Computed values

Within DFT-r2SCAN, Al4GeSiAs4 (P3m1) is found to have a phonon mean-free-path at a normalised accumulated thermal conductivity of 0.5 at 300 K (Peierls–Boltzmann equation, r²SCAN) of 387.2 nm, an average lattice thermal conductivity κ_L at 300 K without isotope scattering (Boltzmann transport equation, r2SCAN) of 76.62 W/mK and a fractional four-phonon contribution to the inverse lifetime of heat-carrying phonons at 300 K from Boltzmann transport theory at the r2SCAN level of 16.2 %.

Within r2SCAN+U, NiCu2O2 (C2/c) is found to have a formation energy of -0.66 eV/atom.

ZnK2GeSe4 (I-42m) was studied in DFT-r2SCAN, where its formation energy equals -0.97 eV/atom.

BeOsGe (001) (Fdd2) was studied in DFT-r2SCAN (remark: may be polar), where its surface energy per unit area equals 2.13 J/m².

Within r2SCAN+U+rVV10, MgCo2O4 (Fd-3m) (temperature: 300) is found to have a c-axis lattice thermal conductivity at 300 K from the Boltzmann transport equation with r2SCAN+U of 70.02 W/mK.

TiCaO2 (P-6m2) was studied in r2SCAN+U, where its density equals 4.29 g/cm3 and its decomposition energy (negative if stable) equals 210 meV/atom.

Within DFT-r2SCAN, Be8YbAs2P4 (107) (Immm) is found to have a valence band maximum below the vacuum level of 3.57 eV.

AuInSiTe4 (I-4) (temperature: 900, bands: hse06, carriers: electrons, doping: 19) was studied in phonons at Γ and the response to a field (r2SCAN), where its static dielectric constant used in AMSET equals 13.9 and its polar phonon effective energy ħω_eff equals 17 meV.

Within DFT-r2SCAN, Ti3Al2Si2O13 (11-20) (P312) is found to have a valence band maximum below the vacuum level of 8.28 eV.

ScMgNaTeSe2 (R3m) was studied in HSEsol, where its computed band gap equals 1.65 eV.

Within r2SCAN+rVV10, AlTeF (001) (Pbca) is found to have a valence band maximum below the vacuum level of 7.05 eV.

The (101) surface of Fe2WO6 (P42/mnm) was studied in r2SCAN+U, where its surface energy per unit area equals 1.05 J/m².

perovskite calcium hafnium sulfide was studied in r2SCAN+rVV10, where its formation energy equals -2.06 eV/atom.

Ti3Ba3H2O7 (P4/mmm) was studied in DFT-r2SCAN, where its rigidity modulus equals 90 GPa and its modulus of elasticity equals 221 GPa.

CoTmCsS3 (Cmcm) was studied in r2SCAN+rVV10, where its bulk elastic modulus equals 36 GPa.

Within DFT-HSE06, AlZn2AgO4 (I-42m) (remark: with a line 82% as strong at 702 cm⁻¹) is found to have a frequency ω of the mode with the highest IR intensity at the HSE06 level of 464 cm-1.